compound & space group & method & result \\
\hline
Os2Ta2Si & P-3m1 & DFT-r2SCAN & magnetic moment per atom 0.0 μB per atom \\
NiCaC & P42/mmc & DFT-r2SCAN & mean atomic volume 16 Å^3/atom \\
Sn3Cd3La2 & R-3m & DFT-PBEsol & enthalpy of formation -0.5 eV per atom \\
WVBa2O6 & P1 & r2SCAN+U & mean atomic volume 14 Å^3/atom \\